Relaxed structures from a DFT study of C6H6 adsorbed on Mo(321) precovered with 16.2 O per nm²

They can include metastable forms and reference structures, such as a clean host or a free molecule. Learned potentials proposed many of the starting structures, and made any amorphous part.

A slab (Mo66O18), relaxed in rev-vdW-DF2 with the first 30 atoms held:
84
Lattice="9.9571 0 0 -1.9914 11.1768 0 0 0 25" pbc="T T F"
Mo 0 0 6
Mo 7.966 1.863 6
Mo 5.974 3.726 6
Mo 3.983 5.588 6
Mo 1.991 7.451 6
Mo 0 9.314 6
Mo 2.987 0.532 6.841
Mo 0.996 2.395 6.841
Mo 8.961 4.258 6.841
Mo 6.97 6.121 6.841
Mo 4.978 7.983 6.841
Mo 2.987 9.846 6.841
Mo 5.974 1.065 7.683
Mo 3.983 2.927 7.683
Mo 1.991 4.79 7.683
Mo 0 6.653 7.683
Mo 7.966 8.516 7.683
Mo 5.974 10.379 7.683
Mo 8.961 1.597 8.525
Mo 6.97 3.46 8.525
Mo 4.978 5.322 8.525
Mo 2.987 7.185 8.525
Mo 0.996 9.048 8.525
Mo -0.996 10.911 8.525
Mo 3.983 0.266 9.366
Mo 1.991 2.129 9.366
Mo 0 3.992 9.366
Mo 7.966 5.854 9.366
Mo 5.974 7.717 9.366
Mo 3.983 9.58 9.366
Mo 6.958 0.812 10.187
Mo 4.967 2.675 10.187
Mo 2.975 4.537 10.187
Mo 0.984 6.4 10.187
Mo -1.007 8.263 10.187
Mo 6.958 10.126 10.187
Mo -0.003 1.336 11.056
Mo 7.963 3.198 11.056
Mo 5.971 5.061 11.056
Mo 3.98 6.924 11.056
Mo 1.989 8.787 11.056
Mo -0.003 10.65 11.056
Mo 4.953 0.04 11.929
Mo 2.962 1.903 11.929
Mo 0.97 3.766 11.93
Mo 8.936 5.629 11.929
Mo 6.945 7.492 11.929
Mo 4.953 9.354 11.93
Mo 7.996 0.526 12.73
Mo 6.004 2.388 12.729
Mo 4.013 4.251 12.73
Mo 2.022 6.114 12.73
Mo 0.03 7.977 12.729
Mo 7.996 9.84 12.73
Mo 0.955 1.201 13.621
Mo 8.92 3.063 13.621
Mo 6.929 4.926 13.621
Mo 4.937 6.789 13.621
Mo 2.946 8.651 13.621
Mo 0.954 10.514 13.621
O 7.232 1.664 14.223
O 5.241 3.527 14.222
O 3.25 5.39 14.223
O 1.258 7.252 14.223
O -0.733 9.115 14.223
O 7.233 10.978 14.223
Mo 5.767 0.04 14.556
Mo 3.777 1.902 14.553
Mo 1.786 3.765 14.559
Mo -0.207 5.629 14.555
Mo 7.76 7.49 14.555
Mo 5.769 9.354 14.557
O 2.313 0.601 15.032
O 0.321 2.464 15.033
O 8.287 4.326 15.032
O 6.296 6.189 15.032
O 4.304 8.052 15.033
O 2.312 9.915 15.033
O 4.988 1.218 15.856
O 2.998 3.08 15.856
O 1.005 4.943 15.856
O -0.986 6.806 15.856
O 6.98 8.668 15.856
O 4.988 10.531 15.856

A slab (Mo66O18), relaxed in rev-vdW-DF2 with the first 30 atoms held:
84
Lattice="9.9571 0 0 -1.9914 11.1768 0 0 0 25" pbc="T T F"
Mo 0 0 6
Mo 7.966 1.863 6
Mo 5.974 3.726 6
Mo 3.983 5.588 6
Mo 1.991 7.451 6
Mo 0 9.314 6
Mo 2.987 0.532 6.841
Mo 0.996 2.395 6.841
Mo 8.961 4.258 6.841
Mo 6.97 6.121 6.841
Mo 4.978 7.983 6.841
Mo 2.987 9.846 6.841
Mo 5.974 1.065 7.683
Mo 3.983 2.927 7.683
Mo 1.991 4.79 7.683
Mo 0 6.653 7.683
Mo 7.966 8.516 7.683
Mo 5.974 10.379 7.683
Mo 8.961 1.597 8.525
Mo 6.97 3.46 8.525
Mo 4.978 5.322 8.525
Mo 2.987 7.185 8.525
Mo 0.996 9.048 8.525
Mo -0.996 10.911 8.525
Mo 3.983 0.266 9.366
Mo 1.991 2.129 9.366
Mo 0 3.992 9.366
Mo 7.966 5.854 9.366
Mo 5.974 7.717 9.366
Mo 3.983 9.58 9.366
Mo 6.954 0.806 10.183
Mo 4.971 2.679 10.186
Mo 2.985 4.543 10.183
Mo 0.985 6.386 10.207
Mo -1.004 8.241 10.202
Mo 6.958 10.112 10.185
Mo 7.959 3.186 11.049
Mo -0.007 1.323 11.054
Mo 5.972 5.059 11.059
Mo 3.98 6.926 11.056
Mo 1.976 8.797 11.056
Mo -0.013 10.628 11.064
Mo 1.047 3.628 11.842
Mo 4.956 0.039 11.921
Mo 2.981 1.875 11.895
Mo 6.955 7.468 11.924
Mo 4.955 9.354 11.914
Mo 8.931 5.58 11.956
Mo 7.992 0.541 12.731
Mo 5.982 2.407 12.746
Mo 2.115 6.228 12.689
Mo 3.978 4.249 12.758
Mo 0 7.955 12.777
Mo 7.975 9.825 12.756
O 0.275 4.606 13.446
Mo 0.947 1.264 13.645
Mo 8.771 3.043 13.631
Mo 4.985 6.862 13.641
Mo 2.967 8.692 13.618
Mo 0.934 10.531 13.638
Mo 6.868 4.97 13.684
O 7.285 1.738 14.231
O 7.259 11.04 14.22
O 5.25 3.571 14.252
O 3.112 5.336 14.272
O 1.095 7.074 14.284
O -0.704 9.183 14.252
Mo 5.732 0.097 14.599
Mo 3.755 1.921 14.55
Mo 1.9 3.739 14.648
Mo 5.704 9.479 14.587
Mo 7.636 7.655 14.68
Mo -0.529 5.951 14.882
O 0.301 2.598 15.016
O 4.309 8.125 15.047
O 2.331 9.944 15.042
O 2.301 0.619 15.057
O 8.246 4.381 15.106
O 6.256 6.259 15.113
O 4.975 1.283 15.882
O 6.942 8.845 15.942
O 4.978 10.66 15.917
O 2.889 3.112 15.988
O -1.033 7.004 16.214

A slab (C6H6Mo66O18), relaxed in rev-vdW-DF2 with the first 30 atoms held:
96
Lattice="9.9571 0 0 -1.9914 11.1768 0 0 0 25" pbc="T T F"
Mo 0 0 6
Mo 7.966 1.863 6
Mo 5.974 3.726 6
Mo 3.983 5.588 6
Mo 1.991 7.451 6
Mo 0 9.314 6
Mo 2.987 0.532 6.841
Mo 0.996 2.395 6.841
Mo 8.961 4.258 6.841
Mo 6.97 6.121 6.841
Mo 4.978 7.983 6.841
Mo 2.987 9.846 6.841
Mo 5.974 1.065 7.683
Mo 3.983 2.927 7.683
Mo 1.991 4.79 7.683
Mo 0 6.653 7.683
Mo 7.966 8.516 7.683
Mo 5.974 10.379 7.683
Mo 8.961 1.597 8.525
Mo 6.97 3.46 8.525
Mo 4.978 5.322 8.525
Mo 2.987 7.185 8.525
Mo 0.996 9.048 8.525
Mo -0.996 10.911 8.525
Mo 3.983 0.266 9.366
Mo 1.991 2.129 9.366
Mo 0 3.992 9.366
Mo 7.966 5.854 9.366
Mo 5.974 7.717 9.366
Mo 3.983 9.58 9.366
Mo 6.959 0.811 10.186
Mo 4.967 2.674 10.187
Mo 2.976 4.537 10.186
Mo 0.985 6.4 10.186
Mo -1.006 8.262 10.187
Mo 6.96 10.125 10.186
Mo -0.001 1.334 11.056
Mo 7.964 3.198 11.056
Mo 5.972 5.06 11.057
Mo 3.981 6.922 11.057
Mo 1.99 8.785 11.058
Mo 0 10.648 11.057
Mo 4.955 0.04 11.929
Mo 2.963 1.903 11.93
Mo 0.971 3.765 11.927
Mo 8.936 5.628 11.927
Mo 6.946 7.491 11.931
Mo 4.955 9.353 11.925
Mo 7.998 0.524 12.728
Mo 6.005 2.387 12.731
Mo 4.015 4.249 12.731
Mo 2.023 6.111 12.732
Mo 0.032 7.974 12.732
Mo 8 9.835 12.73
Mo 0.958 1.196 13.621
Mo 8.921 3.06 13.621
Mo 6.931 4.925 13.622
Mo 4.942 6.786 13.621
Mo 2.951 8.651 13.623
Mo 0.959 10.513 13.62
O 7.238 1.664 14.223
O 5.243 3.525 14.227
O 3.249 5.386 14.226
O 1.257 7.244 14.227
O -0.728 9.113 14.226
O 7.238 10.977 14.221
Mo -0.204 5.62 14.545
Mo 5.774 9.352 14.543
Mo 5.775 0.038 14.558
Mo 3.777 1.903 14.559
Mo 1.782 3.76 14.55
Mo 7.765 7.488 14.568
O 2.316 0.597 15.036
O 0.321 2.456 15.034
O 8.287 4.322 15.035
O 6.298 6.186 15.039
O 4.315 8.056 15.028
O 2.319 9.915 15.035
O 4.99 1.21 15.864
O 3.001 3.084 15.863
O 0.997 4.927 15.862
O -0.979 6.801 15.866
O 6.985 8.671 15.863
O 5 10.533 15.857
H 3.132 5.288 17.444
H 1.254 6.919 17.425
C 3.326 6.343 17.65
C 2.268 7.261 17.637
H 5.451 6.062 17.935
C 4.625 6.777 17.931
C 2.512 8.611 17.902
H 1.688 9.327 17.89
C 4.867 8.125 18.208
C 3.81 9.044 18.192
H 5.88 8.465 18.426
H 4 10.096 18.406

A slab (C6H6Mo66O18), relaxed in rev-vdW-DF2 with the first 30 atoms held:
96
Lattice="9.9571 0 0 -1.9914 11.1768 0 0 0 25" pbc="T T F"
Mo 0 0 6
Mo 7.966 1.863 6
Mo 5.974 3.726 6
Mo 3.983 5.588 6
Mo 1.991 7.451 6
Mo 0 9.314 6
Mo 2.987 0.532 6.841
Mo 0.996 2.395 6.841
Mo 8.961 4.258 6.841
Mo 6.97 6.121 6.841
Mo 4.978 7.983 6.841
Mo 2.987 9.846 6.841
Mo 5.974 1.065 7.683
Mo 3.983 2.927 7.683
Mo 1.991 4.79 7.683
Mo 0 6.653 7.683
Mo 7.966 8.516 7.683
Mo 5.974 10.379 7.683
Mo 8.961 1.597 8.525
Mo 6.97 3.46 8.525
Mo 4.978 5.322 8.525
Mo 2.987 7.185 8.525
Mo 0.996 9.048 8.525
Mo -0.996 10.911 8.525
Mo 3.983 0.266 9.366
Mo 1.991 2.129 9.366
Mo 0 3.992 9.366
Mo 7.966 5.854 9.366
Mo 5.974 7.717 9.366
Mo 3.983 9.58 9.366
Mo 6.954 0.779 10.179
Mo 4.979 2.648 10.164
Mo 2.975 4.519 10.175
Mo 0.981 6.366 10.199
Mo -1.01 8.222 10.181
Mo 6.952 10.089 10.212
Mo 0.017 1.34 11.035
Mo 6.003 5.06 11.049
Mo 2.007 8.784 11.034
Mo 0.019 10.608 11.038
Mo 7.987 3.18 11.065
Mo 3.996 6.898 11.074
Mo 3.015 1.754 11.795
Mo 5.021 9.177 11.949
Mo 1.091 3.575 11.993
Mo -0.896 5.448 11.964
Mo 7.048 7.294 11.959
Mo 3.037 11.109 11.981
Mo 7.95 9.806 12.591
Mo 8.066 0.496 12.681
Mo 6.025 2.374 12.667
Mo 4.063 4.106 12.681
Mo 2.026 6.075 12.699
Mo 0.025 7.959 12.684
O 6.231 0.597 13.583
O 0.14 6.164 13.648
O 8.109 8.095 13.637
O 6.108 9.887 13.608
Mo 0.946 0.985 13.668
Mo 8.857 2.876 13.705
O 2.232 4.307 13.67
Mo 6.814 4.776 13.689
Mo 4.813 6.624 13.675
Mo 2.816 8.536 13.656
Mo 0.804 10.472 13.691
Mo 3.524 2.038 14.335
O 8.977 0.99 14.401
O 6.889 2.914 14.393
O 4.882 4.737 14.428
O 2.902 6.688 14.394
O 0.846 8.595 14.367
Mo 1.183 3.377 15.044
Mo 3.047 11.022 15.023
Mo 7.218 7.244 15.22
Mo 5.138 9.195 15.232
Mo -0.729 5.29 15.268
O 7.265 5.292 15.63
O 5.258 7.221 15.603
O 3.196 9.046 15.581
O 9.204 3.342 15.668
C -0.35 11.09 15.699
H -1.217 10.436 15.873
O -1.013 7.041 16.035
O 6.941 8.976 15.978
C 1.416 1.356 16.069
O 0.985 4.991 16.103
O 4.793 10.81 16.074
C 0.898 10.499 16.219
C 2.622 2.164 16.391
H 0.847 9.431 16.439
C 3.953 1.491 16.557
H 0.519 1.471 16.7
C 3.91 0.076 16.872
H 4.718 2.106 17.041
H 2.508 3.005 17.094
H 2.494 10.812 17.689
